At the r2SCAN+rVV10 level, C15H10ClNO2 in P-1 shows a minimum carbon–hydrogen bond distance d_min of 1.08 Å, a minimum carbon–oxygen bond distance d_min of 1.21 Å, a minimum carbon–nitrogen bond distance d_min of 1.37 Å, a C–C nearest-neighbor distance of 1.38 Å and a minimum carbon–chlorine bond distance d_min of 1.74 Å. According to r2SCAN+U, CoCO₃ in Pnma, orthorhombic has a Bader volume averaged over Co sites of 9.3 Å³, a Bader volume averaged over C sites of 2.8 Å³ and a Bader volume averaged over O sites of 12.1 Å³. At the r²SCAN level, CrFeIr6 in P4/mmm shows a μ_0M of 0.24 T and a spin polarization of the density of states at the Fermi level of -14 %. According to r²SCAN, NiRhAs6 in C2/m has a minimum nickel–arsenic bond distance d_min of 2.39 Å and a minimum rhodium–arsenic bond distance d_min of 2.44 Å. At the r2SCAN + SOC level, YTiNbO₆ in P2₁/c, monoclinic shows a SOC-corrected r2SCAN band gap of 3.77 eV. At the r2SCAN+rVV10 level, MoO₂(OH)₂·H₂O in Pc, monoclinic shows an electron effective mass along c of 0.60 m_e and an electron effective mass along the b axis of 2.1 m_e. At the r2SCAN + SOC level, V₂CSb in P6₃/mmc, hexagonal shows a MCA constant of 0.31 MJ/m³ and a magnetocrystalline anisotropy energy of 0.053 meV per magnetic atom. According to r2SCAN+rVV10, RbKPtS₂ in Imm2, orthorhombic has a Bader volume averaged over Rb sites of 25.2 Å³, a Bader volume averaged over K sites of 20.9 Å³, a Bader volume averaged over Pt sites of 23.8 Å³ and a Bader volume averaged over S sites of 27.1 Å³. According to r2SCAN + SOC, Rb₂K₂ZnBi₂ in R3̄m, rhombohedral has a spin splitting ΔE_VB of 0.00 meV, a valence-band spin-splitting coefficient α of 0.00 eV Å, a conduction band spin-splitting energy of 0.00 meV and a spin-splitting coefficient α_CB of 0.00 eV Å. According to r²SCAN, Zr₁₀C₉ in C2/c, monoclinic has a volume per atom of 13.8 Å^3/atom. At the r2SCAN+rVV10 level, C₁₁H₁₆O₂ in P2₁, monoclinic shows an electron effective mass along the b axis of 2.5 m_e, an effective mass of electrons at an angle of 4° to the normal of the ab plane of 20 m_e and an effective electron mass at 4° to the a direction of 34 m_e. At the r²SCAN level, MgPt₇Bi₂P₂ in I4/mmm, tetragonal shows a reflectivity at 450 nm of 62 %, a reflectivity at 550 nm of 62 %, a reflectivity at 633 nm of 63 % and a reflectivity at 650 nm of 62 %. According to r²SCAN, NiRh₃Pt in C2/m, monoclinic has a Ni-site μ_spin magnitude (incl. SOC) of 0.93 μ_B, a Pt-site μ_spin magnitude (incl. SOC) of 0.19 μ_B and a net spin moment with SOC of 1.83 μB per formula unit. At the r2SCAN+rVV10 level, Y₃Sb₂Se in P3̄m1, trigonal shows a volume-normalised absorption cross-section of a small spherical particle in water over 400–700 nm of 12 μm²/μm³ and a volume-normalised absorption cross-section of a small spherical particle in water over 700–1350 nm of 12 μm²/μm³. According to r²SCAN, Hf₆ON₂ in P3̄1m, trigonal has an O quadrupolar coupling constant C_Q (absolute value) of 0.125 MHz, a position of the highest-frequency peak in the oxygen NQR spectrum of 0.038 MHz, a nitrogen electric field gradient (V_zz) of -0.38 ×10²¹ V/m², a (V_xx − V_yy)/V_zz at the N site of 0.00, a N quadrupolar coupling constant C_Q (absolute value) of 0.188 MHz and a position of the highest-frequency peak in the nitrogen NQR spectrum of 0.141 MHz. In experiments on Gd2Ti2O7 (pyrochlore, Fd-3m), the Néel temperature is 1.045 K (upper of two magnetic transitions, specific heat) and the Curie-Weiss temperature is -10 K (approximate). According to r²SCAN, Gd₂Ti₂O₇ in C2/m, monoclinic has a Néel transition temperature of 4.7 K, a mean-field critical temperature of 10 K, a Curie–Weiss temperature of -10 K, a spin wave (SW) bandwidth W_SW of 0.74 meV, a spin-wave velocity v_sw (maximum) of 0.33 km/s and a lowest spin-wave speed c_min of 0.07 km/s. According to r²SCAN, LaNi8P2 in C2/m has a volume per atom of 12.5 Å^3/atom. At the r2SCAN+rVV10 level, GdYPI₂ in P3m1, trigonal shows an E_f of -1.75 eV atom⁻¹. At the r²SCAN level, CoRh₆Pt in C2/m, monoclinic shows a density of states at the Fermi level with spin-orbit coupling of 1.22 per eV per atom and an E_coh with spin-orbit coupling of 5.16 eV atom⁻¹. According to r2SCAN+U, CaLaCr₂O₆ in Pmn2₁, orthorhombic has a Bader volume averaged over Ca sites of 11.4 Å³, a Bader volume averaged over La sites of 16.7 Å³, a Bader volume averaged over Cr sites of 7.0 Å³ and a Bader volume averaged over O sites of 11.6 Å³. According to r²SCAN, PdPt₄Au₄ in I4/mmm, tetragonal has a g(E_F) of 0.81 per eV per atom. According to r²SCAN, kesterite Ag₂ZnSiSe₄ has a m_n* parallel to the (001) plane of 0.15 m_e and an electron effective mass along c of 0.15 m_e. At the r2SCAN+U level, CuCo₂(PO₄)₂ in P1̄, triclinic shows a m*_DOS (electrons) of 12 m_e, an effective density of states in the conduction band at 300 K of 9.8e+20 cm^-3, an energy separation to the next conduction band of the same spin of 2.00 eV, a m_h* of 3.4 m_e, a hole density-of-states effective mass of 4.0 m_e and an effective density of states in the valence band at 300 K of 2e+20 cm^-3. According to r²SCAN, Mn₄FeCo₁₀Ge₅ in R3̄m, rhombohedral has a g(E_F) of 0.26 per eV per atom.